According to HSE, an Er-on-Si substitution in silicon carbodiimide nitride (Si2CN4) (Aea2, orthorhombic) (Δμi = 0 for all elements, relative to the elemental phases) (remark: the guest's 4f shell is frozen; not checked against measurements) has an E_form (EF at midgap) of 0.27 eV, a thermodynamically stable charge state at EF = E_VBM + Eg/2 of -1 e, a defect formation energy at the valence band maximum (q = +3) of 0.23 eV and a defect formation energy at the valence band maximum (q = -1) of 3.17 eV.
At the HSE level, an I-on-Sb substitution in Al8SbAs7 (F-43m, cubic) (ordered alloy, chemical potentials referenced to the elemental phases) (remark: not checked against measurements) shows an E_form (EF at midgap) of 0.94 eV, a thermodynamically stable charge state at EF = E_VBM + Eg/2 of 2 e, a defect formation energy at the valence band maximum (q = +2) of -0.72 eV and a defect formation energy at the valence band maximum (q = 0) of 2.01 eV.
According to HSE, a P-on-Sb substitution in GaAlSb2 (P-4m2, tetragonal) (ordered alloy, chemical potentials referenced to the elemental phases) (remark: not checked against measurements) has an E_form (EF at midgap) of -0.38 eV, a thermodynamically stable charge state at EF = E_VBM + Eg/2 of 0.00 e and a defect formation energy at the valence band maximum (q = 0) of -0.38 eV.
At the rev-vdW-DF2 with HSE06 band edges level, a Ca-on-Ga substitution in Ga7AlAs8 (F-43m, cubic) (ordered alloy, 24g, 4 As first neighbours averaging 2.46 Å, elemental-reservoir limit with zero chemical potential offsets) (remark: not checked against measurements) shows an E_form (EF at midgap) of 0.42 eV and a thermodynamically stable charge state at EF = E_VBM + Eg/2 of -1 e.
At the r2SCAN with HSE06 band edges level, an interstitial C atom in Ga3AlP4 (P-43m, cubic) (ordered alloy, chemical potentials referenced to the elemental phases) (remark: a lower state may be missing; not checked against measurements) shows an E_form (EF at midgap) of 4.50 eV and a thermodynamically stable charge state at EF = E_VBM + Eg/2 of 0.00 e.
At the rev-vdW-DF2 with HSE06 band edges level, a La-on-Nb substitution in B-diniobium pentoxide (Δμi = 0 for all elements, relative to the elemental phases) (remark: not converged with the cell's size; not checked against measurements) shows an E_form (EF at midgap) of 1.74 eV and a thermodynamically stable charge state at EF = E_VBM + Eg/2 of -2 e.
At the HSE level, a Bi-on-In substitution in InAl3P4 (P-43m, cubic) (ordered alloy, chemical potentials referenced to the elemental phases) (remark: not checked against measurements) shows an E_form (EF at midgap) of 2.38 eV, a thermodynamically stable charge state at EF = E_VBM + Eg/2 of 1 e, a defect formation energy at the valence band maximum (q = +2) of 0.46 eV, a defect formation energy at the valence band maximum (q = +1) of 1.18 eV and a defect formation energy at the valence band maximum (q = 0) of 2.43 eV.
At the rev-vdW-DF2 with HSE06 band edges level, a Sn-on-Se substitution in MgZnSe2 (P-4m2, tetragonal) (ordered alloy, chemical potentials referenced to the elemental phases) (remark: not checked against measurements) shows an E_form (EF at midgap) of 4.07 eV and a thermodynamically stable charge state at EF = E_VBM + Eg/2 of 0.00 e.
According to rev-vdW-DF2 with HSE06 band edges, a Nb-on-Zn substitution in zinc-blende ZnS (Δμi = 0 for all elements, relative to the elemental phases) (remark: not checked against measurements) has an E_form (EF at midgap) of 1.83 eV and a thermodynamically stable charge state at EF = E_VBM + Eg/2 of 1 e.
At the r2SCAN with HSE06 band edges level, a Gd-on-Ta substitution in ferroelectric lithium metatantalate (Δμi = 0 for all elements, relative to the elemental phases) (remark: the guest's 4f shell is frozen; not checked against measurements) shows an E_form (EF at midgap) of 2.09 eV and a thermodynamically stable charge state at EF = E_VBM + Eg/2 of -2 e.
At the HSE level, an Al-on-La substitution in bixbyite lanthanum sesquioxide (24d site, coordinated by 6 O at 2.45 Å on average, elemental reservoirs) (remark: a hybrid suits this metal reservoir poorly; not checked against measurements) shows an E_form (EF at midgap) of 3.13 eV, a thermodynamically stable charge state at EF = E_VBM + Eg/2 of 0.00 e, a defect formation energy at the valence band maximum (q = +2) of 0.55 eV, a defect formation energy at the valence band maximum (q = 0) of 3.13 eV, a defect formation energy at the valence band maximum (q = -1) of 7.65 eV and a defect formation energy at the valence band maximum (q = -2) of 12.42 eV.
According to HSE, an interstitial Li atom in rhombohedral lanthanum aluminium oxide (Δμi = 0 for all elements, relative to the elemental phases) (remark: a lower state may be missing; not checked against measurements) has an E_form (EF at midgap) of 1.42 eV, a thermodynamically stable charge state at EF = E_VBM + Eg/2 of 1 e and a defect formation energy at the valence band maximum (q = +1) of -1.32 eV.
At the r2SCAN+rVV10 with HSE06 band edges level, Si on Se's site in Ge4SeS3 (P-1) (an ordered alloy, with the pure elements as reservoirs) (remark: not checked against measurements) shows an E_form (EF at midgap) of 2.24 eV and a thermodynamically stable charge state at EF = E_VBM + Eg/2 of -2 e.
According to rev-vdW-DF2 with HSE06 band edges, a P-on-Mg substitution in MgZn3Se4 (P-43m, cubic) (ordered alloy, chemical potentials referenced to the elemental phases) (remark: not checked against measurements) has an E_form (EF at midgap) of 4.06 eV and a thermodynamically stable charge state at EF = E_VBM + Eg/2 of 1 e.
According to HSE, an Ag-on-Mo substitution in 2H-molybdenum(IV) selenide (P6_3/mmc, hexagonal) (Δμi = 0 for all elements, relative to the elemental phases) (remark: a hybrid suits this metal reservoir poorly; not checked against measurements) has an E_form (EF at midgap) of 5.86 eV, a thermodynamically stable charge state at EF = E_VBM + Eg/2 of -1 e, a defect formation energy at the valence band maximum (q = 0) of 5.94 eV, a defect formation energy at the valence band maximum (q = -1) of 6.57 eV and a defect formation energy at the valence band maximum (q = -2) of 7.72 eV.
At the HSE level, a Ni-on-In substitution in InAlP2 (P-4m2, tetragonal) (Δμi = 0 for all elements, relative to the elemental phases) (remark: a hybrid suits this metal reservoir poorly; not checked against measurements) shows an E_form (EF at midgap) of 0.80 eV, a thermodynamically stable charge state at EF = E_VBM + Eg/2 of -1 e, a defect formation energy at the valence band maximum (q = 0) of 1.56 eV, a defect formation energy at the valence band maximum (q = -1) of 1.94 eV and a defect formation energy at the valence band maximum (q = -2) of 3.84 eV.
At the rev-vdW-DF2 with HSE06 band edges level, Te on Se's site in cristobalite-like GeSe2 (I-42d) (with the pure elements as reservoirs) (remark: not checked against measurements) shows an E_form (EF at midgap) of 0.47 eV and a thermodynamically stable charge state at EF = E_VBM + Eg/2 of 0.00 e.
According to rev-vdW-DF2 with HSE06 band edges, Pd on Sb's site in orthorhombic Sb2Se3 (Pnma) (on the 4c site with 5 Se neighbours at a mean 2.84 Å, with the pure elements as reservoirs) (remark: not checked against measurements) has an E_form (EF at midgap) of 0.96 eV and a thermodynamically stable charge state at EF = E_VBM + Eg/2 of 0.00 e.
At the r2SCAN with HSE06 band edges level, Cr on In's site in InAl3As4 (P-43m) (an ordered alloy, with the pure elements as reservoirs) (remark: not checked against measurements) shows an E_form (EF at midgap) of 1.38 eV and a thermodynamically stable charge state at EF = E_VBM + Eg/2 of 0.00 e.
According to r2SCAN with HSE06 band edges, a Sc-on-Al substitution in YAl3N4 (Cm, monoclinic) (alloy with ordered site occupancy, 2a crystallographic site with 4 adjacent nitrogen atoms, 1.95 Å away on average, μi set to the energy per atom of each pure element) (remark: not checked against measurements) has an E_form (EF at midgap) of -0.96 eV and a thermodynamically stable charge state at EF = E_VBM + Eg/2 of 0.00 e.
At the HSE level, a Pt-on-Ga substitution in GaAl7N8 (Cm, monoclinic) (ordered alloy, chemical potentials referenced to the elemental phases) (remark: a hybrid suits this metal reservoir poorly; not checked against measurements) shows an E_form (EF at midgap) of 5.79 eV, a thermodynamically stable charge state at EF = E_VBM + Eg/2 of 0.00 e, a defect formation energy at the valence band maximum (q = +2) of 3.72 eV, a defect formation energy at the valence band maximum (q = +1) of 4.27 eV, a defect formation energy at the valence band maximum (q = 0) of 5.79 eV and a defect formation energy at the valence band maximum (q = -1) of 8.60 eV.
At the rev-vdW-DF2 with HSE06 band edges level, a Ge-on-Se substitution in rock-salt lead monoselenide (Δμi = 0 for all elements, relative to the elemental phases) (remark: not checked against measurements) shows an E_form (EF at midgap) of 2.44 eV and a thermodynamically stable charge state at EF = E_VBM + Eg/2 of -2 e.
According to HSE, a Fe-on-Ga substitution in luzonite Ga3AlAs4 (ordered alloy, chemical potentials referenced to the elemental phases) (remark: a hybrid suits this metal reservoir poorly; not checked against measurements) has an E_form (EF at midgap) of 0.93 eV, a thermodynamically stable charge state at EF = E_VBM + Eg/2 of -1 e, a defect formation energy at the valence band maximum (q = 0) of 1.31 eV and a defect formation energy at the valence band maximum (q = -1) of 1.76 eV.
At the rev-vdW-DF2 with HSE06 band edges level, a Mn-on-Zr substitution in lead(II) zirconate (PbZrO3) (Pbam, orthorhombic) (Δμi = 0 for all elements, relative to the elemental phases) (remark: not checked against measurements) shows an E_form (EF at midgap) of 5.53 eV and a thermodynamically stable charge state at EF = E_VBM + Eg/2 of 0.00 e.